Simulation summary

When a surface O atom (bonded to 2 Hf, and to In of the adsorbate; 0.7 Å below the adsorbate-free surface's top heavy atom) beside the adsorbed product of the step O-H* + InMe3 → O-InMe2* + CH4 on hydroxylated m-HfO2(-111) slab with 2.3 singly coordinated and 2.3 bridge-bonded OH groups per nm² of surface (areal coverage of 0.76 per square nanometer) is calculated with r2SCAN+rVV10 (remark: the product may have lower forms), the minimum O–Hf bond length is 2.05 Å, the O-Hf bond length (max) is 2.07 Å and the O(surface)-In(adsorbate) bond distance is 2.14 Å. We ran r²SCAN on an O atom (bonded to 4 Zn; 3.30 Å from the defect) at an O vacancy (charge 0; the missing O was bonded to 1 Ga and 2 Zn; nearest metals Zn at 1.6 Å, Zn at 1.6 Å, Ga at 2.4 Å, Zn at 2.7 Å and Zn at 2.8 Å) in amorphous gallium zinc oxide with an atomic Ga:Zn ratio of 1:5 (remark: such values missed their lab check; a learned potential made the glass) and found that its ¹⁷O QCC (C_Q) is 2.41 MHz and its asymmetry parameter of the nuclear quadrupole interaction is 0.58. When a Ga atom (bonded to 3 O at 1.87 to 1.96 Å and 1 Zn at 2.45 Å; 1.5 Å from the defect's centre; 0.5 Å into the amorphous InGaZnO4 from the interface) at an O vacancy (charge 0; 0.2 Å into the amorphous InGaZnO4 from the interface) in a stack of bilayer of a-Al2O3 on top of a-InGaZnO4 is calculated with PBEsol ΔSCF on HSE06 geometries (remark: atoms' shifts narrowly missed their lab check; one small model of the interface), the XPS binding-energy shift of Ga 2p from the same atom's defect-free value is -0.60 eV, the Ga 2p ΔBE, initial-state part (with defect minus without, same atom) is -0.01 eV and the final-state component of the Ga 2p CLS vs. the same atom in the defect-free cell is -0.59 eV. When CH2CCHC adsorbed on the Al-terminated Ni2Al3(10-11) surface is calculated with rev-vdW-DF2, the shortest C–Al bond length between adsorbate and surface is 1.97 Å, the r_max(C–C), adsorbate-internal bonds is 1.51 Å and the internal C-H bond length of the adsorbate is 1.10 Å. We ran HSE06 on N on O's site next to interstitial H in HfSiO4 [I41/amd] (in its lowest form at each charge) (remark: not checked against measurements) and found that its lowest principal value of the force dipole tensor at defect charge q = 0 (positive when it dilates the crystal) is 2.5 eV, its middle principal value of the elastic dipole tensor P_ij at q = 0 (positive = expands the crystal) is 4.0 eV and its highest principal component of the elastic dipole tensor, P_max (charge state 0, positive for expansion of the host) is 7.1 eV. When gaseous TiCl2(dmp) (name: dichloro(3-dimethylaminopropyl)titanium) is calculated with ωB97M-V//ωB97X-D3(BJ) (remark: not checked against measurements), the adiabatic ionization potential is 6.69 eV. When HCl adsorbed on Ni-terminated δ-Ni2Si(100) (axes b < a < c) precovered with 3.8 SiCl per nm² (1.05 nm² cell) is calculated with rev-vdW-DF2, the Bader charge on the adsorbate (net) is 0.04 e, the adsorption-induced work function change is -0.20 eV and the highest adsorbate normal-mode frequency (harmonic approximation) is 2440 cm-1. We ran DD-PBE0 on HSE06 geometries on Cr on Zr's site in monoclinic ZrO2 [P21/c] (charge -1, spin 3/2, about C1 symmetry, nucleus: Zr with 7 O at 2.05 to 2.27 Å, 3.12 Å from the atom with the most spin) (remark: not checked against measurements) and found that its ⁹¹Zr quadrupole coupling constant C_Q is -23.2 MHz. We ran r²SCAN on an O atom (bonded to 3 Ga; 3.00 Å from the defect) at an O vacancy (charge 0; the missing O was bonded to 3 Ga; nearest metals Ga at 1.4 Å, Ga at 1.7 Å, Ga at 2.3 Å, Ga at 3.3 Å and Ga at 3.4 Å) in amorphous Ga2O3 (remark: such values missed their lab check; a learned potential made the glass; includes a lasting rearrangement of the glass) and found that its ¹⁷O QCC (C_Q) is 5.08 MHz and its asymmetry parameter of the nuclear quadrupole interaction is 0.50. We ran ωB97M-V/SMD//B3LYP-D4 on the aqueous cleavage of the Ti-O bond of Ti(OH)2F-OTi(OH)3 (a cluster model of TiO2) by F⁻ (3 further explicit waters, etchant at 1 mol/L, an alternative to the lowest path found, a path on which the metal first binds the new group) (remark: this method missed its lab check; the metal has fewer neighbors than in many solids, so may react far more easily than its film; the metal may hold too few waters; ωB97M-V's barriers on metals are below measured ones; forms with a further bridge, which can be much lower, were left out) and found that its free energy of activation ΔG_act (25 °C, max. rise from reactants or any prior minimum) is 47.7 kJ mol⁻¹. We ran HISS on a vanadium dopant on a titanium site in anatase titanium(IV) oxide (total spin moment of 0 μB in the +1 charge state and 1 μB in the 0 charge state) (remark: such values missed their lab check) and found that its photon energy of vertical emission on electron capture at charge +1, if radiative is 1.10 eV and its vertical defect-to-conduction-band transition energy, initial charge 0 is 3.40 eV. When an interfacial O-vacancy–2H complex at the Al2O3/GaAs(001) interface with Ga termination (0.1 Å into the amorphous Al2O3 from interface 1, the upper cation-terminated (001) face of GaAs against Al2O3) is calculated with HISS (remark: one site in one model; includes a wider rearrangement of the stack; a lower structure may be missing; not checked against measurements), the passivation reaction energy E_r (products minus reactants) using H2 molecules as the reference, with the Fermi level halfway between the GaAs band edges is 0.81 eV. When the etch step *Ga + *NH2 + HCl(g) → *Ga-Cl + NH3(g) (HCl turning NH2 into NH3) on (0001) surface of GaN with three quarters of the topmost gallium atoms capped by NH2 and the remainder by NH3 (1.05 nm² supercell) is calculated with r2SCAN+rVV10 (remark: the polar slab has an unscreened field; the saddle covers only a later part of the step; the saddle may be that of another motion), the Bader charge of the reacting N atom in the activated complex is -1.27 e, the Bader charge of the reacting Cl atom in the activated complex is -0.80 e and the Bader charge of the reacting H atom in the activated complex is 0.47 e. We ran ωB97M-V/SMD//B3LYP-D4 on the aqueous cleavage of the Ge-O bond of Ge(GeH3)2(OH)-OGeH3 (a cluster model of germanium's native oxide) by HF with H3O⁺ (adduct-free direct pathway, 1 M etchant as a preformed complex, 3 added explicit waters) (remark: this method missed its lab check; a lower path may exist) and found that its Δ‡G at 25 °C (greatest increase from the reactants or any preceding local minimum, counting those off the path) is 15.4 kJ mol⁻¹ and its log10 of the reaction rate per bond in 1/s from the Eyring equation at 25 °C with the preassociated etchant complex at 1 M is 10.1. We ran r²SCAN on the manganese–vacancy pair moving on the tungsten sublattice in wolfram (W) [Im-3m] (path: the lowest for long-range travel) (remark: the same calculation in PBEsol missed its lab check) and found that its activation volume for migration (positive when the barrier increases with pressure) is -0.2 Å3, its lowest slope of migration energy vs. tensile biaxial strain in the (110) plane among hop orientations is -59 meV/%, its strain derivative of the migration barrier for biaxial strain in the (110) plane (tensile positive), maximum over orientations is 57 meV/%, its minimum strain derivative of the migration barrier over orientations, uniaxial stress along [100] (tensile strain positive) is -10 meV/% and its (∂E_m/∂ε)_max over orientations, uniaxial stress along [100], tension positive is 8 meV/%. We ran harmonic transition-state theory on rev-vdW-DF2 on the bond-breaking step HCOOH* → HCOO* + hydrogen adatom on ruthenium (0001) with a preadsorbed PF3 density of 2.9 nm⁻² (supercell area of 1.02 nm²) (remark: this method missed its lab check on clean surfaces' barriers) and found that its 200 °C forward rate constant, log10(k/s⁻¹) is 11.1, its 300 °C forward rate constant, log10(k/s⁻¹) is 11.5, its 400 °C forward rate constant, log10(k/s⁻¹) is 11.8 and its log10 k_b (s⁻¹ per site, unit coverages) at 300 °C is 2.6. We ran PBEsol at r2SCAN's lattice on the complex formed by a fluorine interstitial defect and a sulfur dopant on an oxygen site in quartz (silicon(IV) oxide) [P3221] (C1 geometry, q = +1) and found that its bond length r(F–S) in the defect centre is 1.631 Å. We ran r²SCAN on an O atom (neighbours Ga at 1.82 Å (which has 4 O), Ga at 1.94 Å (4 O), Ga at 1.95 Å (4 O); 1.69 Å from the defect) at an O vacancy (charge +2; the missing O was bonded to 2 Ga and 1 Zn; nearest metals Ga at 1.9 Å, Ga at 2.1 Å, Zn at 2.5 Å, Ga at 3.4 Å and Ga at 3.5 Å) in amorphous Ga-Zn oxide (Ga:Zn = 2:1) (remark: such values missed their lab check; a learned potential made the glass) and found that its ¹⁷O QCC (C_Q) is 7.10 MHz and its asymmetry parameter of the nuclear quadrupole interaction is 0.16. We ran r2SCAN+rVV10 on a tungsten interstitial defect in cristobalite-like germanium(IV) selenide [I-42d] and found that its shortest W–Se bond length, q = +3 is 2.55 Å, its shortest W–Se bond length, q = +2 is 2.56 Å, its shortest W–Se bond length, q = +1 is 2.47 Å, its shortest W–Se bond length, q = 0 is 2.48 Å, its shortest W–Se bond length, q = -1 is 2.30 Å and its shortest W–Se bond length, q = -2 is 2.23 Å. We ran HSE06 on r2SCAN geometries on a Ga atom (bonded to 4 O; 2.91 Å from the defect) at an O vacancy holding two H (charge 0; as two H on metals; the missing O was bonded to 2 In and 1 Ga; nearest metals Ga at 2.0 Å, In at 2.0 Å, In at 2.2 Å, Ga at 3.2 Å and Ga at 3.4 Å) in amorphous indium gallium zinc oxide with an atomic ratio of In:Ga:Zn = 3:2:1 (remark: such values missed their lab check; a learned potential made the glass) and found that its C_Q (e²qQ/h) of ⁷¹Ga is 24.3 MHz. We ran RPBE//rev-vdW-DF2 on the reaction N2H4* → NH2NH* + H* on Rh(111) precovered with 11.9 F per nm² (1.01 nm² cell) (remark: not checked against measurements) and found that its reaction energy E_rxn, non-interacting separate adsorbates is 1.09 eV. When an In atom (bonded to 6 O; 3.28 Å from the defect) at interstitial H (charge +1; as a hydroxyl; nearest metals In at 2.6 Å, In at 2.6 Å, In at 2.6 Å, In at 2.8 Å and In at 3.2 Å) in amorphous indium gallium oxide with an atomic In:Ga ratio of 3:1 is calculated with r²SCAN (remark: such values missed their lab check, which had only other elements; a learned potential made the glass; includes a lasting rearrangement of the glass), the ¹¹⁵In C_Q is 215 MHz and the asymmetry parameter of the nuclear quadrupole interaction is 0.66. We ran r2SCAN ΔSCF on r2SCAN+rVV10 geometries on a surface O atom (bonded to Zn, and to Mo of the adsorbate; 0.9 Å above the adsorbate-free surface's top heavy atom) beside intact adsorbed MoF6 on fluorinated wurtzite ZnO(10-10), with 11.9 F per nm² (coverage 0.75 per nm²) (remark: its lab check passed, but had no case like this; the surface is metastable, as it has a lower form; partly dissociated, with a bond stretched by over 18%; at best metastable, as a reacted form is lower; a bond of the surface opens; less sure, as electrons probably drifted into a level that the hole pulls down) and found that its E_B(O 1s) (adsorbate-free surface E_vac = 0, calibrated to one experimental line) is 538.52 eV, its ΔE_B(O 1s) relative to the substrate line is 1.35 eV and its ΔBE_final(O 1s) vs. substrate peak is 0.16 eV. When the reaction Si3H8* → SiH3SiH2* + SiH3* on Si-terminated tetragonal MoSi2(112) precovered with 14.5 F per nm² (1.24 nm² cell) is calculated with harmonic transition-state theory on RPBE//rev-vdW-DF2 (remark: the surface itself rearranges; the layer rearranges into a higher form than its reference, and a lower one may exist; an adsorbed state may be short-lived; the layer has a lower arrangement that the search missed; counts from the reactant's rearranged layer; may include a further rebuilding of the surface; no saddle, and the path may rise further), the log10 k_b (s⁻¹ per site, unit coverages) at 300 °C is 7.8. We ran r2SCAN ΔSCF on the complex formed by a silicon dopant on a hafnium site and an aluminum dopant on a hafnium site in ordered Hf0.5Zr0.5O2 [Pc] (polar orthorhombic phase, Hf and Zr in alternate (001) planes, charge -1, atom: Si with 4 O at 1.64 to 1.69 Å, part of the defect) (remark: such values missed their lab check; the frozen core may make Si's shifts 10 to 20% too large) and found that its ΔE_B(Si 2p) relative to Si_Hf (q = 0) is -0.44 eV, its initial-state contribution to the Si 2p core-level shift relative to substitutional Si on the Hf site in charge state 0 is -0.43 eV and its core-hole screening contribution to the Si 2p binding-energy shift with respect to substitutional Si_Hf with charge 0 is -0.01 eV. When N on O's site next to a vacancy of O in α-Al2O3 [R-3c] (net spin 1 μB at charge +2 and 0 μB at charge +1, in a metastable form at charge +1) is calculated with HSE06 (remark: such energies were too low in their lab check), the photon energy of vertical emission on electron capture at charge +2, if radiative is 4.54 eV, the vertical defect-to-conduction-band transition energy, initial charge +1 is 7.63 eV, the vertical emission energy for radiative capture of a hole by the defect in charge state +1 is 0.48 eV and the vertical photoionization energy for hole emission from charge state +2 is 3.57 eV. When a copper dopant on a silicon site in beta-carborundum (3C polytype, charge +1, spin 1, about C3v symmetry, nucleus: Si with 4 C at 1.87 to 1.89 Å, 3.11 Å from the atom with the most spin, mean of 6 alike) is calculated with HSE06 (remark: the isotropic part lacks core polarization), the ²⁹Si Fermi contact term is 7.22 MHz and the b(²⁹Si) (A∥ = a + 2b) is -0.73 MHz. We ran optB88-vdW//rev-vdW-DF2 on the reaction AlCl3* → AlCl2* + Cl* on Al/Sc-terminated Al3Sc(111) precovered with 2.5 (MeCp) per nm² (2.03 nm² cell) (remark: the same calculation in rev-vdW-DF2 missed its lab check on clean surfaces' barriers; the saddle has no imaginary mode on a rigid slab; the surface itself rearranges; the layer rearranges into a higher form than its reference, and a lower one may exist; may include a further rebuilding of the surface) and found that its transition-state energy relative to the gas-phase reactant is -1.41 eV. We ran r2SCAN+rVV10 on the reaction TiCl4 → TiCl3* + Cl* (dissociative adsorption) on bare InAs(110) (1.57 nm² cell) and found that its change in activation energy on including ZPE, with the adsorbed state as the initial state is 0.00 eV, its ΔE_ZPE of the TS with respect to the separated reactants is 0.00 eV, its zero-point energy correction to the adsorption energy before reaction is 0.01 eV and its ZPE correction to the reaction energy, separated reactants → product is 0.00 eV. When In2O3 (Ia-3) doped with hafnium to 4.8×10²⁰ cm⁻³ (1.56% of the indium sites) (neutral dopant in a periodic supercell, site coordinated by 6 O, undoped r2SCAN lattice parameters, site symmetry 2, without SOC) is calculated with LAK on r2SCAN geometries (remark: not checked against measurements; another form is close in energy, and other methods may prefer it), the electron Fermi energy referenced to the conduction band edge is 0.799 eV. When an O atom (bonded to 1 In and 2 Ga at 1.82 to 2.11 Å) (the lower in coupling of 2 such) in amorphous indium gallium oxide with an atomic In:Ga ratio of 1:1 (melt-quench model no. 7, without defects) is calculated with LAK on r2SCAN geometries (remark: such values missed their lab check; a learned potential made the glass), the ¹⁷O QCC (C_Q) is 4.71 MHz. When the reaction 1/2 H2(g) → H(surface) on restructured bare (0001) surface of β-Si3N4 following adsorption of 18.7 hydrogen atoms per square nanometer (1.50 nm² supercell) is calculated with HSE06//r2SCAN+rVV10 (remark: not checked against measurements; a rebuilt layer, which a real surface needn't reach; its edge-sharing tetrahedra may be unusually reactive), the coverage-averaged reaction energy, 0 → this coverage is -0.74 eV and the mean energy of reaction for raising the coverage from 12.0 per nm² to this value is 0.22 eV.